| Crystal | Space group | Case | Method | Result |
|---|---|---|---|---|
| In5As4Sb | R3m | at 2 GPa | r²SCAN | volumetric strain -3.386 % |
| YCo2P2 | Fmmm | - | HSE06 | net magnetization 0.4 μ_B/atom |
| GeK3Se3 | C2/m | -3.6% biaxial strain in the (010) plane, other dimensions held | r²SCAN0 | computed energy gap 3.8 eV |
| BiOS2Sb | P4/nmm | - | rVV10 | average volume per atom 22 Å³/atom |